{"compound": "Ba2SnBi2", "space_group": "Cmc21", "method": "r²SCAN+rVV10 shifted to the HSE06 gap", "calculated E_onset − Eg [eV]": 0.36, "photon energy hν at the 10 per micron onset of direct absorption [eV]": 1.42, "direct optical absorption coefficient α at λ = 589 nm [per μm]": 44, "ideal solar cell efficiency for a 0.5 μm thick absorber with direct absorption only [%]": 2.4}
{"compound": "Ca₂Ir₃O₈", "space_group": "#12", "method": "r²SCAN shifted to the HSE06 gap", "calculated E_onset − Eg [eV]": 0.06, "photon energy hν at the 10 per micron onset of direct absorption [eV]": 1.51, "ideal solar cell efficiency for a 0.5 μm thick absorber with direct absorption only [%]": 30.0}
{"compound": "NaAuH₂", "space_group": "#166", "method": "r²SCAN shifted to the HSE06 gap", "calculated E_onset − Eg [eV]": 0.12, "photon energy hν at the 10 per micron onset of direct absorption [eV]": 2.78, "direct optical absorption coefficient α at λ = 589 nm [per μm]": 0.00, "ideal solar cell efficiency for a 0.5 μm thick absorber with direct absorption only [%]": 7.6}
{"compound": "Li₂ZrGeSe₄", "space_group": "#10", "method": "r²SCAN shifted to the HSE06 gap", "calculated E_onset − Eg [eV]": 1.08, "photon energy hν at the 10 per micron onset of direct absorption [eV]": 1.93, "direct optical absorption coefficient α at λ = 589 nm [per μm]": 23, "ideal solar cell efficiency for a 0.5 μm thick absorber with direct absorption only [%]": 4.4}
{"compound": "Sr₂PtH₆", "space_group": "#64", "method": "r²SCAN shifted to the HSE06 gap", "calculated E_onset − Eg [eV]": 0.06, "photon energy hν at the 10 per micron onset of direct absorption [eV]": 2.15, "direct optical absorption coefficient α at λ = 589 nm [per μm]": 0.00, "ideal solar cell efficiency for a 0.5 μm thick absorber with direct absorption only [%]": 19.7}
{"compound": "Cs₂Rb₃OsO₆", "space_group": "#12", "method": "r²SCAN shifted to the HSE06 gap", "calculated E_onset − Eg [eV]": 0.05, "photon energy hν at the 10 per micron onset of direct absorption [eV]": 1.38, "direct optical absorption coefficient α at λ = 589 nm [per μm]": 0.00, "ideal solar cell efficiency for a 0.5 μm thick absorber with direct absorption only [%]": 12.9}
{"compound": "Ag4TeO5", "space_group": "I4/m", "method": "r²SCAN shifted to the HSE06 gap", "calculated E_onset − Eg [eV]": 0.14, "photon energy hν at the 10 per micron onset of direct absorption [eV]": 1.68, "direct optical absorption coefficient α at λ = 589 nm [per μm]": 21, "ideal solar cell efficiency for a 0.5 μm thick absorber with direct absorption only [%]": 25.3}
{"compound": "Ba₆BiAs₂P", "space_group": "#14", "method": "r²SCAN+rVV10 shifted to the HSE06 gap", "calculated E_onset − Eg [eV]": 0.27, "photon energy hν at the 10 per micron onset of direct absorption [eV]": 1.92, "direct optical absorption coefficient α at λ = 589 nm [per μm]": 16, "ideal solar cell efficiency for a 0.5 μm thick absorber with direct absorption only [%]": 25.2}